DFT results

formula  symmetry  system  method  remark  result
ordered Cs1.5Rb0.5AgP  #6  neutral phosphorus vacancy (V_P) (9-fold site), pure-element reservoirs, 32-atom supercell  hybrid DFT (HSE06)  doubtful: it includes the strain energy of another functional's geometry  formation energy 3.03 eV
SnGe2  Imma  (110) surface, 6.0 Å film, hydrogen-capped  hybrid DFT (HSE06)  doubtful: it includes the strain energy of another functional's geometry  surface energy γ relative to the bulk crystal and gas-phase H2 0.341 J/m2